{"formula": "boron nitride", "sg": "P-6m2", "xc": "HSE06", "remark": "doubtful: it includes the strain energy of another functional's geometry", "energy relative to the P63/mmc phase [meV atom⁻¹]": 0.72}
{"formula": "Ti2AlC", "sg": "R-3m", "xc": "PET-OMat-S (machine-learned potential)", "energy relative to the P63/mmc phase [meV atom⁻¹]": 31.14}
{"formula": "SrPtAs", "sg": "P-6m2", "xc": "HSE06", "remark": "doubtful: it includes the strain energy of another functional's geometry", "energy relative to the P63/mmc phase [meV atom⁻¹]": -7.29}
{"formula": "Hf2GaC", "sg": "R-3m", "xc": "WC", "remark": "doubtful: it includes the strain energy of another functional's geometry", "energy relative to the P63/mmc phase [meV atom⁻¹]": 17.21}
{"formula": "WRu3", "sg": "Pmm2", "xc": "HISS+SOC", "remark": "doubtful: it includes the strain energy of another functional's geometry", "energy relative to the P63/mmc phase [meV atom⁻¹]": 75.00}
{"formula": "3R-gallium(II) selenide", "xc": "PET-OMAD-S+D3(BJ) (machine-learned potential)", "energy relative to the P63/mmc phase [meV atom⁻¹]": -0.89}
{"formula": "zirconium monoarsenide", "sg": "R3m", "xc": "RPA@r²SCAN", "remark": "doubtful: it includes the strain energy of another functional's geometry", "energy relative to the P63/mmc phase [meV atom⁻¹]": 39.66}
{"formula": "vanadium aluminum carbide", "sg": "R3m", "xc": "LDA", "remark": "doubtful: it includes the strain energy of another functional's geometry", "energy relative to the P63/mmc phase [meV atom⁻¹]": 12.57}
{"formula": "AuSn", "sg": "P21/m", "xc": "HISS", "remark": "doubtful: it includes the strain energy of another functional's geometry", "energy relative to the P63/mmc phase [meV atom⁻¹]": 56.18}
{"formula": "magnesia", "sg": "F-43m", "xc": "RPA@r²SCAN", "energy relative to the P63/mmc phase [meV atom⁻¹]": 88.83}
{"formula": "Rh3Sn", "sg": "Pm-3m", "xc": "rev-vdW-DF2", "remark": "doubtful: it includes the strain energy of another functional's geometry", "energy relative to the P63/mmc phase [meV atom⁻¹]": 32.84}
{"formula": "MoRu3", "sg": "Pmmn", "xc": "PET-OMAD-S (machine-learned potential)", "energy relative to the P63/mmc phase [meV atom⁻¹]": 22.33}
{"formula": "silver aluminum oxide", "sg": "I-42d", "xc": "AM05", "energy relative to the P63/mmc phase [meV atom⁻¹]": 132.1}
{"formula": "Ti2AlN", "sg": "R-3m", "xc": "HSE06", "remark": "doubtful: it includes the strain energy of another functional's geometry", "energy relative to the P63/mmc phase [meV atom⁻¹]": 72.93}
{"formula": "RhAl3", "sg": "Cmcm", "xc": "WC", "remark": "doubtful: it includes the strain energy of another functional's geometry", "energy relative to the P63/mmc phase [meV atom⁻¹]": -3.66}
{"formula": "Hf2N2Se", "sg": "P-3m1", "xc": "WC", "remark": "doubtful: it includes the strain energy of another functional's geometry", "energy relative to the P63/mmc phase [meV atom⁻¹]": 15.16}
{"formula": "Hf2CS", "sg": "R-3m", "xc": "r2SCAN", "energy relative to the P63/mmc phase [meV atom⁻¹]": 86.19}
{"formula": "LaTeF", "sg": "P4/nmm", "xc": "LDA", "remark": "doubtful: it includes the strain energy of another functional's geometry", "energy relative to the P63/mmc phase [meV atom⁻¹]": 27.25}
{"formula": "delafossite copper gallium oxide", "xc": "LDA+U", "remark": "doubtful: it includes the strain energy of another functional's geometry", "energy relative to the P63/mmc phase [meV atom⁻¹]": -0.07}
{"formula": "Sc2TeSe", "sg": "R-3m", "xc": "rev-vdW-DF2", "remark": "doubtful: it includes the strain energy of another functional's geometry", "energy relative to the P63/mmc phase [meV atom⁻¹]": 58.35}
{"formula": "VIr3", "sg": "Pmmn", "xc": "TPSS", "remark": "doubtful: it includes the strain energy of another functional's geometry", "energy relative to the P63/mmc phase [meV atom⁻¹]": 53.31}